When Rb<sub>3</sub>LuGe<sub>3</sub>O<sub>9</sub> (space group P1) is calculated with HSE06, on the structure from r²SCAN, of the electrons alone, at long wavelengths, the HSE06 refractive index is 1.651 and the Δn (HSE06) is 0.019.

We ran HSE06, on the structure from r²SCAN+rVV10, of the electrons alone on α-GeTe (space group R3m) and found that its HSE06 refractive index is 5.645 and its Δn (HSE06) is 0.646. Experimentally, it has a refractive index of 6 (distorted rock-salt, electronic part, low-frequency (long-wavelength) limit).